When GeO2 (Pccn, orthorhombic) (+1.5% biaxial strain in the (001) plane) is calculated with r²SCAN, the lattice constant a is 5.046 Å, the lattice constant b is 8.904 Å, the lattice constant c is 8.651 Å, the density is 3.576 g/cm³, the mean distance to the nearest neighbour is 1.732 Å and the shortest distance from Ge to its first shell of neighbours is 1.720 Å. In experiments on unstrained GeO2 (phase not stated), the density is 4.25 g/cm³.
We ran rev-vdW-DF2 on TiSn3S7Se (P3m1) and found that its lattice constant a is 3.643 Å, its lattice constant c is 23.58 Å, its density is 4.333 g/cm³, its mean distance to the nearest neighbour is 2.566 Å, its shortest distance from Ti to its first shell of neighbours is 2.478 Å and its longest distance from Ti to its first shell of neighbours is 2.484 Å.